First-principles data

| Compound | Space group | Case | Theory | Calculated occupied-unoccupied gap [eV] |
|---|---|---|---|---|
| cinnabar-type HgSe | - | Si-on-Se substitution (Si_Se), 1-in-12 replacement | HSE06+D3(BJ) | 0.491 |
| ordered NbAs0.5P0.5 | C2 | Sb-on-P substitution (Sb_P) (site 2 of 2), 1-in-9 replacement | r²SCAN | 0.000 |